| Formula | Case | Theory | Remark | Stable charge across the gap of amorphous HfO2 [e] |
|---|---|---|---|---|
| near-interfacial V_O defect with one F atom added, a-HfO2 on a-Al2O3 | a-HfO2 side of interface 1, d = 0.9 Å | hybrid DFT (HSE06) | one site in one model; shallow levels aren't counted | 1 |